Calculated properties

Within r2SCAN+D3(BJ)-ATM+SOC, the Lu2S2Te (010) surface (Immm) (7.8 Å slab) is found to have a calculated band gap of 2.15 eV. Ta4NbMo (Amm2) was studied in DFT (PBEsol), where its calculated band gap equals 0.00 eV. Within MS-B86bl, the In2Mg2Ca2Ba (11-20) surface (R-3m) (12.7 Å slab) is found to have a calculated band gap of 0.00 eV. The (010) surface of Ba5Bi2O2 (C2/m) (11.1 Å film) was studied in HISS, where its calculated band gap equals 0.40 eV. Within GW (G0W0@HSE06), chalcopyrite ZnSiAs2 (I-42d) is found to have a calculated band gap of 1.85 eV. Experimentally, ZnSiAs2 (I-42d) has a band gap of 1.74 eV (chalcopyrite, 300 K). Within DFT-LDA, the TiPo (11-20) surface (P63/mmc) (5.6 Å slab) is found to have a calculated band gap of 0.00 eV. Within HSE06 hybrid DFT, a (10-10)-oriented film of Nb3Ti3GeSi2 (approximately 12 Å thick, indexed in the unit cell of the ordered structure) is found to have a calculated band gap of 0.00 eV. the WTiP2 (10-10) surface (P-3m1) (11.0 Å slab) was studied in HSE06 hybrid DFT, where its calculated band gap equals 0.00 eV. Within GW (G0W0@r2SCAN), InSc3Ca2O8 (Cm) is found to have a calculated band gap of 5.28 eV. Within HSE06 hybrid DFT, the (010) surface of Pb3SnSe2Te2 (Cm) (8.8 Å film) is found to have a calculated band gap of 1.37 eV. Within HISS, CrLi2NaO4 (I-42m) is found to have a calculated band gap of 3.27 eV. Within HSE06 hybrid DFT, K3Na3Sb2 (Cm) is found to have a calculated band gap of 0.97 eV. Sn2PSe2 (C2/m) was studied in DFT-LDA, where its calculated band gap equals 0.00 eV. Within vdW-DF-C09, ScZr3Ru4 (R-3m) is found to have a calculated band gap of 0.00 eV. Al2SeSTe (Cc) was studied in r2SCAN meta-GGA, where its calculated band gap equals 3.03 eV. InScSe3 (Cmc21) was studied in HSE06+D3, where its calculated band gap equals 1.46 eV.